First-principles data

ordered In₀.₄Ga₀.₆Sb (space group No. 22), As substituting for Sb (As_Sb) (next to 4 Ga and 2 Sb), site fraction 1/15 by DFT (PBEsol) => substitution energy 0.05 eV
WMoS3Se (space group P-3m1), Br substituting for S (site 2 of 3), 1 in 18 by TASK (remark: doubtful: the moment doesn't fit the electron count, so bands are partly filled on this k-mesh) => net spin moment of the cell 0.635 μB, largest spin moment on one atom 0.163 μB
intermetallic RhCo₃Ni₂ (space group No. 6) by SevenNet-0 (machine-learned potential) => volume 11.5 Å³ per atom
tetragonal strontium titanium oxide, Y substituting for Ti (Y_Ti), site fraction 1/8 by hybrid DFT (HSE06) (remark: doubtful: it includes the strain energy of another functional's geometry) => substitution energy 3.68 eV
intermetallic Ca₄Pt₂Pd (space group No. 166) by sX-LDA => density of states within about 0.2 eV of the Fermi level 0.314 states/eV per atom
ordered BaCaZn₀.₂₅Cd₀.₇₅ (space group No. 8) by DFT (r2SCAN) => calculated band gap 0.00 eV
intermetallic HfAuIn (space group No. 63), Zn substituting for Au (Zn_Au), site fraction 1/10 by DFT (r2SCAN) => density of states within about 0.4 eV of the Fermi level 0.351 states/eV per atom
Rh2Ni (space group Pmmn), (010) surface, 9.2 Å film by HSE03 (remark: doubtful) => work function 4.66 eV
BaTlSb (space group P63mc) by PBEsol+D3 => electron effective mass 0.23 electron masses
CoAuIn3 (space group P3m1), neutral Au interstitial, 30-atom cell by DFT (PBEsol) (remark: doubtful: the average over energy may be far from the value at the Fermi level itself, and can even change the other way) => density of states within about 0.4 eV of the Fermi level 0.419 states/eV per atom
Ni₉ZnSi₂ (nickel zinc silicide) (space group No. 123), neutral Zn-on-Si antisite (Zn_Si), 48-atom host supercell by r2SCAN+rVV10 => density of states within about 0.4 eV of the Fermi level 0.659 states/eV per atom, spin polarisation near the Fermi level -45.68 %, net spin moment of the cell 10.32 μB, largest spin moment on one atom 0.477 μB
intermetallic Pd₂Bi (space group No. 36), (110) facet, film thickness 10.1 Å by r2SCAN+SOC (remark: doubtful: it includes the strain energy of another functional's geometry) => surface energy 0.51 J/m²
Ta6WMo (space group I4/mmm), (100) surface, 6.9 Å film by hybrid DFT (HSE06) => work function 4.89 eV
infinite-layer SrCuO₂, Sc substituting for Sr (Sc_Sr), site fraction 1/8 by PBEsol+DMFT => largest lasting moment of a d shell in the paramagnet 0.104 μB, largest instantaneous moment of a d shell 0.689 μB
Ga3Al2P5 (space group Imm2), (100) surface, 3.9 Å film by r2SCAN+D3(BJ)-ATM (remark: doubtful: it includes the strain energy of another functional's geometry) => surface energy 0.87 J/m²
NaScPb₂O₆ (sodium scandium lead oxide) (space group No. 146), neutral Sc interstitial (Scᵢ), 30-atom cell, μ_i = μ_i(pure element) by DFT (r2SCAN) => formation energy -5.91 eV
MgLaCu2 (space group P63/mmc), (10-10) surface, 4.0 Å film by hybrid DFT (HSE06) => calculated band gap 0.00 eV
Nb3S4 (space group P63/m), P substituting for S (6-fold site), 1 in 16 by DFT (PBEsol) => density of states within about 0.4 eV of the Fermi level 0.409 states/eV per atom
cobalt cyanamide (CoCN₂) (space group No. 194), neutral N-on-C antisite (N_C), 32-atom host supercell by DFT (PBEsol) => density of states within about 0.4 eV of the Fermi level 0.415 states/eV per atom
Ca₂MnBr₆ (calcium manganese bromide) (space group No. 12) by HSE12s => calculated band gap 5.08 eV
Cd₅ZnS₄TeSe (space group No. 6) by hybrid DFT (HSE06) => mean distance from Se to its 4 nearest neighbours 2.602 Å, mean distance from Te to its 4 nearest neighbours 2.753 Å
Pb₇S₃SeTe₃ (space group No. 8), Li substituting for Pb (Li_Pb) (site 4 of 7), site fraction 1/21 by r2SCAN+rVV10+SOC (remark: doubtful: it includes the strain energy of another functional's geometry) => substitution energy -0.57 eV
intermetallic TaWMo₂ (space group No. 71), (100) facet, film thickness 11.1 Å by TM => calculated band gap 0.00 eV
Ba₃NiO₄ (barium nickel oxide) (space group No. 167), Sn substituting for Ni (Sn_Ni), site fraction 1/4 by r2SCAN+rVV10 => substitution energy -0.61 eV
intermetallic Mg₁₄NiSn (space group No. 187), neutral C interstitial (Cᵢ), 32-atom cell, μ_i = μ_i(pure element) by AM05 (remark: doubtful: it includes the strain energy of another functional's geometry) => formation energy 1.12 eV
ordered Ta₂CSe₁.₅S₀.₅ (space group No. 6) by OFR2 (remark: doubtful: it includes the strain energy of another functional's geometry) => energy of mixing from Ta2CS2 and Ta2CSe2 in the R-3m structure 0.270 meV/atom
PdZnIn4 (space group P4/mmm), (101) surface, 11.1 Å film by DFT (PBEsol) => work function 4.12 eV
delafossite LaCuO₂, W substituting for Cu (W_Cu), site fraction 1/8 by DFT (PBEsol) => net spin moment of the cell 1 μB
intermetallic TiNiCu₂ (space group No. 11), (010) facet, film thickness 3.8 Å by DFT (r2SCAN) => work function 4.34 eV
intermetallic Pt₂CuAl (space group No. 123), Si substituting for Al (Si_Al), site fraction 1/8 by vdW-DF2 (remark: doubtful: it includes the strain energy of another functional's geometry) => substitution energy 1.96 eV
intermetallic Pd₆AuCu₂Sn₃ (space group No. 47) by r2SCAN+SOC => density of states within about 0.4 eV of the Fermi level 0.426 states/eV per atom
Bi₇SbP₆Se₂ (space group No. 8) by DFT (r2SCAN) => volume 26.7 Å³ per atom